First-principles data

Formula & Symmetry & Case & Functional & Remark & Energy released on relaxing charge state +2 from the equilibrium geometry of charge state +1 to its own [eV] & HR factor, q = +2, starting at the q = +1 geometry & ħω_eff, charge state q = +2, along the +2/+1 configuration coordinate [meV] & Energy released on relaxing charge state +1 from the equilibrium geometry of charge state +2 to its own [eV] & HR factor, q = +1, starting at the q = +2 geometry & ħω_eff, charge state q = +1, along the +2/+1 configuration coordinate [meV] \\
\hline
monoclinic HfO2 & P21/c & Sn on Hf's site next to a vacancy of O, on the O site with 3 Hf neighbours at a mean 2.08 Å, net spin 0 μB at charge +2 and 1 μB at charge +1, in a metastable form at charge +2 & DFT-r2SCAN & one charge is never the lowest (negative U); such values missed their lab check & 1.37 & 45 & 26 & 1.37 & 45 & 26 \\